Sn2HgBi2 (P4/mbm), (100) surface, 12.9 Å film | GGA-PBEsol (remark: doubtful) | work function: 4.1 eV
V2W4CN5 (P3m1) | SevenNet-0 (machine-learned potential) | formation energy: -0.4 eV/atom
Ru2AgCu3 (Pm) | HSE06 hybrid DFT | calculated band gap: 0.0 eV
B-type gadolinia | r2SCAN meta-GGA | largest spin moment on one atom: 6.754 μB